compound	space group	case	theory	remark	surface energy γ [J m-2]
Y2OS2	P21/c	(0 0 1) surface, slab thickness = 10.1 Å	SevenNet-0 (machine-learned potential)	-	0.75
In4SnTe5	I4/mmm	(100) surface, 4.4 Å film	optB88-vdW	doubtful: it includes the strain energy of another functional's geometry	0.26
KHS	R3m	(11-20) surface, 9.8 Å film	HSE06	-	0.20
Ga2PSb	C2/m	(0 1 0) surface, slab thickness = 3.7 Å	r²SCAN	-	0.39
In3Te	P4/mmm	(110) surface, 8.3 Å film	SevenNet-l3i5 (machine-learned potential)	-	0.19
Y2PdSe	R-3m	(11-20) surface, slab thickness = 5.9 Å	PBEsol	-	1.16
FeAl6Si2	P-62m	(10-10) surface, slab thickness = 5.8 Å	BEEF-vdW	doubtful: it includes the strain energy of another functional's geometry	1.03
BaIr2As2	I4/mmm	(1 0 0) surface, slab thickness = 8.1 Å	PET-MAD-S 1.6 (machine-learned potential)	-	0.89
CuAl5	Pmmm	(1 1 0) surface, slab thickness = 11.2 Å	r²SCAN	-	0.87
TiTaWAl	F-43m	(1 1 0) surface, slab thickness = 9.0 Å	PBEsol	-	2.39
CuNiO2	C2/m	(100) surface, 7.2 Å film	MACE-MPA-0 (machine-learned potential)	-	0.82
CaY2Au2CuIn3	Amm2	(1 1 0) surface, slab thickness = 5.4 Å	r2SCAN+SOC	doubtful: it includes the strain energy of another functional's geometry	1.17